First-principles data

formula & space group & system & functional & remark & result \\
\hline
SnSr$_{2}$BaN & P4/mmm, no. 123 & - & DFT-HSE06 & - & bulk elastic modulus 39 GPa \\
Nb2Ta2GeSi & P4mm & - & optB86b-vdW & - & DOS near E$_{F}$ (about ±0.2 eV) 0.546 states/eV per atom \\
Nb$_{2}$TiBaO$_{8}$ & P-3m1, no. 164 & -1.5% strain applied along the [11-20] axis & DFT-r2SCAN & without LO-TO splitting & ω$_{max}$(Γ) 967 cm^-1 \\
RuLaSrBaO$_{6}$ & R3, no. 146 & - & MACE-MPA-0 (machine-learned potential) & not the ground state & heat of formation -2.51 eV atom⁻¹ \\
AlGeO3 & P-31m & - & DFT-PBEsol & without LO-TO splitting & ω$_{max}$(Γ) 791 cm^-1 \\
GaCu$_{2}$Zr & P6$_{3}$/mmc, no. 194 & keeping the ZrCu$_{2}$Sn lattice & DFT-PBEsol & - & ρ$_{ab}$ (phonon-limited, 300 K) 45.21 uOhm cm; 300 K lattice-scattering resistivity along c 65.79 uOhm cm; e-ph coupling constant 0.516; mean free path of electrons at 300 K 3.646 nm \\
AsNO & Cc, no. 9 & - & DFT-PBEsol & - & lowest optical-branch frequency at the BZ center (negative for an imaginary mode) 173.3 cm^-1; Tr(κ$_{L}$)/3 at 300 K 22.92 W/(m·K); average κ$_{L}$ at 300 K (isotopically pure) 22.93 W/(m·K) \\
NiCuSb2 & P-3m1 & - & PET-OMAD-S (machine-learned potential) & - & elastic stiffness c44 42.53 GPa; polycrystalline Poisson's ratio ν (Hill average) 0.316; polycrystalline longitudinal sound velocity 4.202 km s⁻¹; polycrystalline transverse sound velocity 2.182 km s⁻¹; θ$_{D}$ from elastic constants 277.9 K \\